Calculated properties

Crystal; Space group; Case; Functional; Remark; Workfunction [eV]
VMo4Ge3 (1 0 1) surface; I4/mcm, No. 140; film thickness 4.3 Å; HSE06; -; 4.5
Ag5Sn; -; (010) film, ~9 Å thick ({110} of the parent cubic lattice), outermost Ag replaced by Au; HSE06; -; 4.5
Sc4Ir2Si (0001) surface; R-3m, No. 166; film thickness 14.6 Å; r²SCAN; -; 2.6
Ir8Cu; I4/mmm; (100) surface, 4.0 Å film; HSE06; -; 4.7
TiMoN (1 0 0) surface; P4/nmm, No. 129; film thickness 6.1 Å; r²SCAN; -; 3.5
TaMoN (0 1 0) surface; Cm, No. 8; film thickness 4.4 Å; r²SCAN; -; 3.7
La2AsTe (10-10) surface; R-3m, No. 166; film thickness 11.4 Å; r²SCAN; -; 3.3
Fe4Pd5 (1 1 0) surface; I4/mmm, No. 139; film thickness 11.3 Å; HSE12; doubtful: the cells may be in different spin or electronic states, so their differences needn't come from the stated change; 4.2